Task: estimate the r²SCAN result for S substituting for Co at the coincidence interface of Si-terminated CoSi2(111) with N-terminated WC-type TaN(0001) (substituting on the most open Co site, one solute atom per 0.86 nm², matched at 7:12 surface cells, rotated by 10.9°, TaN strained by -2.2% and -2.2%) (remark: not checked against measurements; an idealized interface, with no sites tried inside the TaN; a lower structure may exist; the clean interface may be only metastable).
Answer: segregation energy from a substitutional site in bulk CoSi2 (negative if bound) -0.52 eV

Task: estimate the r²SCAN result for S substituting for Si at the coincidence interface of Si-terminated CoSi2(111) with N-terminated wurtzite AlN(000-1) (solute substitution for Si at a distance of 2.1 Å from the interface plane, one solute per 1.10 nm², 9:13 surface-cell coincidence, 13.9° rotation, strain on AlN 0.7% and 0.7%) (remark: not checked against measurements; an idealized interface, with no sites tried inside the AlN).
Answer: segregation energy from a substitutional site in bulk CoSi2 (negative if bound) -0.75 eV

Q: What does GGA-PBEsol give for Cl substituting for Si at the Σ11 (113)[1-10] symmetric tilt grain boundary in fluorite CoSi2 (one solute atom per 0.94 nm²) (remark: not checked against measurements)?
A: The segregation energy from a substitutional site in bulk CoSi2 (negative if bound) (most stable site) is -0.91 eV.

Q: What does r²SCAN give for an atom of aluminum in place of silicon at the coincidence boundary between (0001)-oriented ruthenium and the Si-terminated (111) face of CoSi₂ (replacing one Si atom 1.0 Å from the interface, one solute per 0.86 nm², 7:13 commensurate surface cells, twist angle 5.2°, in-plane strains of 2% and 2% in Ru) (remark: not checked against measurements; an idealized interface, with no sites tried inside the Ru)?
A: The segregation energy from a substitutional site in bulk CoSi2 (negative if bound) is 0.27 eV.